Simulation summary

Within optB86b-vdW, a Ta substitutional on Sc in ScHfIr2 (space group P4/mmm) (substitution level 1/8) (remark: doubtful: it includes the strain energy of another functional's geometry) is found to have a ΔE_sub of 1.65 eV.

Within r2SCAN, Ni substituting for Fe in FeAl3Si2 (space group Pbcn) (1 in 4) (remark: doubtful) is found to have a ΔE_sub of 0.03 eV.

Within HSE06, a Si substitutional on C in Nb3Mo3CN5 (space group P3m1) (substitution level 1/4) is found to have a ΔE_sub of 4.17 eV.

An In substitutional on Sn (7-fold site) in Pt3Sn2 (space group Cmcm) (substitution level 1/12) was studied in HSE06, where its ΔE_sub equals 0.26 eV.

Within PBEsol, Si substituting for Ga (site 1 of 4) in Mg2Ga9Al (space group P4/mmm) (1 in 18) is found to have a ΔE_sub of 0.59 eV.

Within vdW-DF3-opt2, a Bi substitutional on Si in tricopper silicide (Cu3Si) (space group C2/m) (substitution level 1/8) (remark: doubtful: it includes the strain energy of another functional's geometry) is found to have a ΔE_sub of 1.68 eV.

Within r2SCAN+SOC, a Zn substitutional on Ga in ordered LaIn0.5Ga0.5 (space group P4/mmm) (substitution level 1/8) (remark: doubtful: it includes the strain energy of another functional's geometry) is found to have a ΔE_sub of 0.48 eV.

Within PBEsol, a vanadium substitutional on Ti in MgTi2Nb (space group P4/mmm) (substitution level 1/16) is found to have a ΔE_sub of 0.31 eV.

Within PET-OMat-S+D3(BJ) (machine-learned potential), a Ga substitutional on Zn in zinc dibromide (ZnBr2) (space group I-42d) (substitution level 1/10) is found to have a ΔE_sub of 1.03 eV.

A Ge substitutional on In in InAl3B2P6 (space group P1) (substitution level 1/4) was studied in SCAN+rVV10 (remark: doubtful: it includes the strain energy of another functional's geometry), where its ΔE_sub equals 0.70 eV.

Within r2SCAN, an As substitutional on Al (next to 1 N) in Al8C3N4 (space group R-3m) (substitution level 1/24) is found to have a ΔE_sub of 4.44 eV.

Si substituting for Al (site 6 of 6) in PtNiCu2Al6 (space group P3m1) (1 in 24) was studied in PET-MAD-S 1.6 (machine-learned potential), where its ΔE_sub equals 0.81 eV.

A Ti substitutional on Eu in fergusonite-type europium orthoniobate (substitution level 1/4) was studied in PET-OMat-S (machine-learned potential), where its ΔE_sub equals -0.13 eV.

Si substituting for Sn in Cu2ZnSnSe4 (space group I-42m) (1 in 4) was studied in PBEsol, where its ΔE_sub equals -0.01 eV.

Within PET-OMAD-S (machine-learned potential), a Zr substitutional on Nb (site 4 of 4) in MgNb4O10 (space group P1) (substitution level 1/8) is found to have a ΔE_sub of -2.31 eV.

Within r2SCAN+D3(BJ)-ATM, a Ga substitutional on Al in ZrCuAl2 (space group P4/mmm) (substitution level 1/16) is found to have a ΔE_sub of -0.10 eV.

Within PET-OMat-S (machine-learned potential), a Ta substitutional on Ge (site 2 of 2) in kagome iron monogermanide (substitution level 1/18) is found to have a ΔE_sub of 0.72 eV.

A Si substitutional on Al (next to 2 As and 2 P) in Ga3Al4P2As5 (space group I-4m2) (substitution level 1/8) was studied in LDA (remark: doubtful: it includes the strain energy of another functional's geometry), where its ΔE_sub equals 1.65 eV.

A Sb substitutional on Se in a sheet of HgTeSe2 (substitution level 1/24) was studied in SevenNet-0 (machine-learned potential), where its ΔE_sub equals 0.16 eV.

Within PBEsol, a vanadium substitutional on Ta in TaWGe (space group P31m) (substitution level 1/9) is found to have a ΔE_sub of 0.54 eV.

A Bi substitutional on Mn in CaMnC2O6 (space group R-3) (substitution level 1/4) was studied in r2SCAN, where its ΔE_sub equals 4.72 eV.

Within r2SCAN, an In substitutional on Pb (site 2 of 3) in ordered PbSe0.75Te0.25 (space group Imm2) (substitution level 1/16) (remark: doubtful: this method may have relaxed the cell to another structure than the given one) is found to have a ΔE_sub of 0.47 eV.

Within MACE-MPA-0 (machine-learned potential), Cu substituting for Ag (site 2 of 3) in Ni2AgIn (space group P-6m2) (1 in 9) is found to have a ΔE_sub of 0.14 eV.

Within r2SCAN, a Pt substitutional on Pd in CaPd2Zn2 (space group P4/mbm) (substitution level 1/12) is found to have a ΔE_sub of -0.49 eV.

A C substitutional on N (next to 4 Ti and 2 Zr) in ZrTi2MoN2 (space group P2/m) (substitution level 1/8) was studied in r2SCAN, where its ΔE_sub equals 2.09 eV.

A Fe substitutional on Rh in IrRhCo2 (space group I-4m2) (substitution level 1/9) was studied in MACE-MPA-0 (machine-learned potential), where its ΔE_sub equals -0.08 eV.

Zn substituting for Si (6-fold site) in Nb10Si7 (space group P-31m) (1 in 14) was studied in PET-MAD-S 1.6 (machine-learned potential), where its ΔE_sub equals 1.16 eV.

Within r2SCAN, a Nb substitutional on Sc in Sc2RuPd (space group P4/mmm) (substitution level 1/16) is found to have a ΔE_sub of 1.17 eV.

Within r2SCAN+rVV10+SOC, an Al substitutional on Sn in Cr3Si-type Mo3Sn (substitution level 1/8) (remark: doubtful: it includes the strain energy of another functional's geometry) is found to have a ΔE_sub of -1.17 eV.

A Cu substitutional on Co in BaCo2P4 (space group I4/mmm) (substitution level 1/8) was studied in HSE06 (remark: doubtful: it includes the strain energy of another functional's geometry), where its ΔE_sub equals 0.19 eV.

Within HSE06, an Au substitutional on Si in A15 trimolybdenum silicide (substitution level 1/8) is found to have a ΔE_sub of 2.22 eV.

A Fe substitutional on Mn in LMP (LiMnPO4) (space group Cmcm) (substitution level 1/4) was studied in BEEF-vdW (remark: not the ground state; doubtful: it includes the strain energy of another functional's geometry), where its ΔE_sub equals 1.26 eV.